Simulation summary

Task: estimate the PBEsol ΔSCF on r2SCAN+rVV10 geometries result for a Hf atom (in C6H18HfN3; bonded to 3 N, and to 3 O of the surface) of the adsorbed product of the step O-H* + Hf(NMe2)4 → O-Hf(NMe2)3* + HNMe2 on hydroxylated monoclinic HfO$_2$ (001) facet with 7.6 μ-OH groups per nm² (coverage 0.95 × 10¹⁴ cm⁻²) (remark: its lab check passed, but had no case like this; the product may have lower forms; less sure for a transition metal in a compound).
Answer: E$_B$(Hf 4f7/2) − E$_B$(substrate Hf 4f7/2) -0.78 eV